Simulation summary

Q: What does DFT-r2SCAN give for rock-salt EuS?
A: The density is 6.03 g/cm³, the energy above the lowest-energy combination of other phases is -540 meV per atom, the cohesion energy is 5.02 eV/atom and the total DOS at the Fermi energy is 0.33 per eV per atom.
Measurements on it find a density of 5.71 g/cm³ (pycnometry) and a cohesive energy of 204.8 kcal/mol (298 K).

Task: estimate the DFT-r2SCAN result for HoRhSi₃ [I4mm, no. 107].
Answer: density 7.01 g/cm³, energy above the lowest-energy combination of other phases 22 meV per atom and total DOS at the Fermi energy 0.28 per eV per atom

Task: estimate the rev-vdW-DF2 result for CaTiBr₆ [C2, no. 5].
Answer: density 3.79 g/cm³

Task: estimate the DFT-r2SCAN result for BaRu₂GeAs [I4mm, no. 107].
Answer: density 7.63 g/cm³, energy above the lowest-energy combination of other phases 15 meV per atom, cohesion energy 4.94 eV/atom and total DOS at the Fermi energy 0.44 per eV per atom

Task: estimate the DFT-r2SCAN result for Pt₂In₂Pb [P6₃/mmc, no. 194].
Answer: density 12.40 g/cm³, cohesion energy 4.27 eV/atom and total DOS at the Fermi energy 0.352 per eV per atom

Task: estimate the r2SCAN+rVV10 result for Tl₂SnCl₆ [Fm-3m, no. 225].
Answer: density 5.11 g/cm³, energy above the lowest-energy combination of other phases -81 meV per atom and cohesion energy 3.09 eV/atom

Task: estimate the r2SCAN+rVV10 result for PtTe [R-3m, no. 166].
Answer: density 11.69 g/cm³, cohesion energy 4.68 eV/atom and total DOS at the Fermi energy 0.443 per eV per atom

Q: What does r2SCAN+rVV10 give for CsLaRh₄As₄ [P4mm, no. 99]?
A: The density is 7.62 g/cm³, the cohesion energy is 4.78 eV/atom and the total DOS at the Fermi energy is 0.383 per eV per atom.

Q: What does DFT-r2SCAN give for NiZnSb₂ [P-3m1, no. 164]?
A: The density is 7.76 g/cm³, the energy above the lowest-energy combination of other phases is 67 meV per atom, the cohesion energy is 2.93 eV/atom and the total DOS at the Fermi energy is 0.38 per eV per atom.

Q: What does r2SCAN+rVV10 give for MgIn₂Se₄ [I-4, no. 82]?
A: The density is 4.80 g/cm³, the energy above the lowest-energy combination of other phases is 11 meV per atom and the cohesion energy is 3.47 eV/atom.

Q: What does DFT-r2SCAN give for UCoSn [P-62m, no. 189]?
A: The density is 11.71 g/cm³, the energy above the lowest-energy combination of other phases is -3 meV per atom, the cohesion energy is 4.69 eV/atom and the total DOS at the Fermi energy is 0.50 per eV per atom.

Q: What does DFT-r2SCAN give for Ni₄SiP [P-6, no. 174]?
A: The density is 7.47 g/cm³, the energy above the lowest-energy combination of other phases is 13 meV per atom, the cohesion energy is 4.96 eV/atom and the total DOS at the Fermi energy is 0.36 per eV per atom.

Task: estimate the DFT-r2SCAN result for ZrIr2Zn [Fm-3m].
Answer: density 14.36 g/cm³, energy above the lowest-energy combination of other phases -3 meV per atom, cohesion energy 6.09 eV/atom and total DOS at the Fermi energy 0.08 per eV per atom

Task: estimate the r2SCAN+rVV10 result for HfCl₄ [P2/c, no. 13].
Answer: density 3.97 g/cm³, energy above the lowest-energy combination of other phases -508 meV per atom and cohesion energy 4.56 eV/atom
In the lab, it shows a density of 3.9 g/cm³ and a cohesive energy of 4.33 eV per atom (heats of formation).

Q: What does DFT-r2SCAN give for Ti₂TcCo [Fm-3m, no. 225]?
A: The density is 7.54 g/cm³, the energy above the lowest-energy combination of other phases is -37 meV per atom, the cohesion energy is 5.60 eV/atom and the total DOS at the Fermi energy is 0.32 per eV per atom.

Q: What does DFT-PBE give for La₃Ac [Pm-3m, no. 221]?
A: The density is 6.87 g/cm³, the cohesion energy is 4.08 eV/atom and the total DOS at the Fermi energy is 2.12 per eV per atom.

Q: What does r2SCAN+rVV10 give for Sr12O11 [P4/mmm]?
A: The density is 4.92 g/cm³, the cohesion energy is 5.25 eV/atom and the total DOS at the Fermi energy is 0.061 per eV per atom.

Q: What does DFT-PBE give for CaSc₄Ga₅ [Cmcm, no. 63]?
A: The density is 4.44 g/cm³, the energy above the lowest-energy combination of other phases is 21 meV per atom, the cohesion energy is 3.71 eV/atom and the total DOS at the Fermi energy is 0.86 per eV per atom.

Task: estimate the DFT-r2SCAN result for YSc₄CO₄ [I4/m, no. 87].
Answer: density 4.77 g/cm³, energy above the lowest-energy combination of other phases 78 meV per atom, cohesion energy 6.65 eV/atom and total DOS at the Fermi energy 0.33 per eV per atom

Q: What does r2SCAN+rVV10 give for CsPb₂Cl₅ [Cmmm, no. 65]?
A: The density is 4.49 g/cm³, the energy above the lowest-energy combination of other phases is 66 meV per atom and the cohesion energy is 3.34 eV/atom.

Task: estimate the r2SCAN+rVV10 result for LaAg2 [Imma].
Answer: density 8.24 g/cm³, cohesion energy 3.81 eV/atom and total DOS at the Fermi energy 0.79 per eV per atom

Q: What does DFT-r2SCAN give for BaPrFe₂Si₆ [P4mm, no. 99]?
A: The density is 5.20 g/cm³, the energy above the lowest-energy combination of other phases is 197 meV per atom and the total DOS at the Fermi energy is 0.34 per eV per atom.

Task: estimate the DFT-r2SCAN result for TbNi2Si2 [I4/mmm].
Answer: density 7.45 g/cm³ and total DOS at the Fermi energy 0.60 per eV per atom

Q: What does DFT-r2SCAN give for Ca2Zr3S8 [R-3m]?
A: The density is 3.19 g/cm³, the energy above the lowest-energy combination of other phases is 8 meV per atom and the cohesion energy is 5.44 eV/atom.

Q: What does DFT-r2SCAN give for Gd₂Ni [R-3m, no. 166]?
A: The density is 7.77 g/cm³, the cohesion energy is 4.34 eV/atom and the total DOS at the Fermi energy is 0.727 per eV per atom.

Q: What does r2SCAN+rVV10 give for Hf2N2Te [P-3m1]?
A: The density is 10.51 g/cm³, the energy above the lowest-energy combination of other phases is -30 meV per atom, the cohesion energy is 6.78 eV/atom and the total DOS at the Fermi energy is 0.09 per eV per atom.

Task: estimate the DFT-r2SCAN result for YRhSb [F-43m, no. 216].
Answer: density 7.52 g/cm³, cohesion energy 5.09 eV/atom and total DOS at the Fermi energy 0.964 per eV per atom

Task: estimate the r2SCAN+rVV10 result for KLuS₂ [R-3m, no. 166].
Answer: density 4.76 g/cm³, energy above the lowest-energy combination of other phases -195 meV per atom and cohesion energy 5.07 eV/atom

Q: What does r2SCAN+rVV10 give for TiOBr2 [Imm2]?
A: The density is 4.24 g/cm³, the energy above the lowest-energy combination of other phases is 98 meV per atom and the cohesion energy is 4.69 eV/atom.
When TiOBr2 (phase not stated) is measured, the density is 3.42 g/cm³ (293 K).

Task: estimate the DFT-r2SCAN result for YIr₂Si₂ [Pnma, no. 62] (ISPIN = 1).
Answer: density 10.75 g/cm³, cohesion energy 6.68 eV/atom and total DOS at the Fermi energy 0.407 per eV per atom

Task: estimate the DFT-r2SCAN result for Cu₂SnO₃ [C2/m, no. 12].
Answer: density 6.30 g/cm³, energy above the lowest-energy combination of other phases 120 meV per atom and cohesion energy 4.33 eV/atom

Task: estimate the r2SCAN+rVV10 result for SnF₄ [I4/mmm, no. 139].
Answer: density 5.11 g/cm³, energy above the lowest-energy combination of other phases -539 meV per atom and cohesion energy 4.08 eV/atom
Measurements on it find a density of 4.78 g/cm³ (tetragonal) and a cohesive energy of 3.69 eV per atom (heats of formation).